DFT results

amorphous HfO2 surface with OH at an areal density of 6.7 nm⁻², O atom (in ClOS; bonded to S, and to Hf of the surface) of reacted SOCl2 (split into ClO2S (with O from the slab, on Hf) and Cl (on Hf)), coverage 0.84 per nm² by PBEsol ΔSCF on r2SCAN+rVV10 geometries (remark: not checked against measurements; one small patch, and a learned potential made the glass; other products may be lower) → O 1s binding energy shift relative to O bonded to S in gas-phase SOCl2 -2.83 eV
HfO2/nitrided SiO2 on Si(001), O atom (bonded to 2 Si at 1.65 to 1.67 Å with an angle of 145°; 3.5 Å from the defect's centre; 1.2 Å into the amorphous SiO2 from the Si/SiO2 interface at the channel's lower face) at a Si dangling bond (backed by three Si) (charge +1; 0.8 Å into the Si from the Si/SiO2 interface at the channel's lower face) in a stack by HSE06 ΔSCF (remark: atoms' shifts narrowly missed their lab check; one small model of the interface) → O 1s CLS vs. the same atom with the defect absent 0.17 eV
InGaZnO4 in P2/m, tantalum incorporated on the gallium sublattice, Ga and Zn ordered in rows, charge +2, atom: O with 1 Ta at 1.85 Å and 2 Zn at 2.03 Å, 1.9 Å from the defect by r2SCAN ΔSCF (remark: such values missed their lab check) → O 1s core-level shift relative to the same site in the perfect crystal 1.44 eV, O 1s XPS chemical shift vs. the mean of all oxygen sites in the defect-free crystal 1.51 eV, O 1s BE shift due to initial-state effects, relative to the same lattice site in the pristine bulk 1.53 eV, final-state term of the O 1s CLS (referenced to the equivalent site in the defect-free bulk) -0.09 eV
a-SiO2 on (010)-oriented β-Ga2O3, O atom (bonded to 2 Si at 1.60 Å with an angle of 128°; 6.1 Å into the amorphous SiO2 from the interface) in a stack by r2SCAN ΔSCF on HSE06 geometries (remark: atoms' shifts narrowly missed their lab check; one small model of the interface; includes this model's interface dipole) → O 1s BE shift vs. the mean BE inside β-Ga2O3 1.21 eV
rutile GeO2 in P42/mnm, silicon incorporated on the germanium sublattice, charge 0, atom: O with 1 Si at 1.85 Å and 2 Ge at 1.90 Å, 1.8 Å from the defect by PBEsol ΔSCF on r2SCAN geometries (remark: such values missed their lab check) → O 1s core-level binding energy shift from the defect-free crystal 0.00 eV
a-HfO2/a-In3GaZn2O8 stack, O atom (bonded to 1 Ga at 1.80 Å, 1 Zn at 1.95 Å and 1 In at 2.14 Å; 3.0 Å from the defect's centre; 1.7 Å into the amorphous In3GaZn2O8 from the interface) at an O vacancy with added F (charge +1; 0.6 Å into the amorphous In3GaZn2O8 from the interface) in a stack by PBEsol ΔSCF on HSE06 geometries (remark: atoms' shifts narrowly missed their lab check; one small model of the interface; includes a wider rearrangement of the stack) → O 1s CLS vs. the same atom with the defect absent -0.40 eV, initial-state O 1s binding energy shift relative to the same atom in the defect-free structure -0.48 eV, final-state contribution to the O 1s core-level shift relative to the same atom without the defect 0.08 eV
a-InGaZnO (In:Ga:Zn = 2:2:1), O atom (neighbours Ga at 1.84 Å (which has 4 O), In at 2.11 Å (5 O), In at 2.16 Å (5 O)), defect-free, quenched sample 4 by LAK ΔSCF on r2SCAN geometries (remark: not checked against measurements; a learned potential made the glass) → O 1s chemical shift in binding energy, referenced to the average of all O sites in the defect-free film -0.10 eV
quartz (SiO2) in P3221, nitrogen incorporated on the oxygen sublattice paired with phosphorus incorporated on the silicon sublattice, charge 0, atom: O with 1 P at 1.58 Å and 1 Si at 1.65 Å, 1.6 Å from the defect by HSE06 ΔSCF on r2SCAN geometries (remark: such values missed their lab check) → O 1s core-level binding energy shift from the defect-free crystal 0.66 eV
amorphous Al2O3 surface with OH at an areal density of 7.2 nm⁻², O atom (in a molecule with no bond to the surface; bonded to C; accepting an H bond from O) of intact adsorbed CF3COOH, coverage 0.90 per nm² by PBEsol ΔSCF on r2SCAN+rVV10 geometries (remark: not checked against measurements; one small patch, and a learned potential made the glass; the surface is metastable, as it has a lower form; at best metastable, as a reacted form is lower) → O 1s binding energy shift relative to O bonded to C in gas-phase CF3COOH -1.76 eV
amorphous In-Ga-Zn oxide (In:Ga:Zn = 3:2:1), hydroxyl's O at interstitial H (charge +1) by r2SCAN ΔSCF (remark: a learned potential made the glass; without the cell's charged background, about 0.2 eV higher per unit of positive charge; some sites include a lasting rearrangement of the glass) → ΔEB(O 1s) relative to the O average in the defect-free film (mean of 8 sites) 1.38 eV, O 1s core-level binding energy shift relative to the O average in the defect-free film (minimum over 8 sites) 1.11 eV, O 1s core-level binding energy shift relative to the O average in the defect-free film (maximum over 8 sites) 1.94 eV
(OH + H)/Si(100)-(2×1) (one pair per dimer, all OH on one side of the row), O atom (in a molecule with no bond to the surface; bonded to H and C; donating an H bond to O) of intact adsorbed acetic acid, coverage 0.85 per nm² by HSE06 ΔSCF on r2SCAN+rVV10 geometries (remark: not checked against measurements; at best metastable, as a reacted form is lower) → O 1s core-electron binding energy shift (ΔCEBE) relative to the O with bonded neighbours H and C in AcOH vapour -2.04 eV
amorphous In-Ga-Zn oxide (In:Ga:Zn = 2:1:2), O atom (of a hydroxyl; neighbours Ga at 1.93 Å (which has 5 O), Zn at 2.12 Å (5 O), In at 2.27 Å (5 O); H at 1.017 Å; 1.02 Å from the defect) at an O vacancy holding two H (charge +2; as one H on metal and a hydroxyl; the missing O was bonded to 2 In, 1 Ga and 1 Zn; nearest metals Zn at 1.9 Å, In at 2.2 Å, Ga at 2.4 Å, In at 2.6 Å and Zn at 3.2 Å) by LAK ΔSCF on r2SCAN geometries (remark: a learned potential made the glass; without the cell's charged background, about 0.2 eV higher per unit of positive charge) → O 1s chemical shift in binding energy, referenced to the average of all O sites in the defect-free film 1.87 eV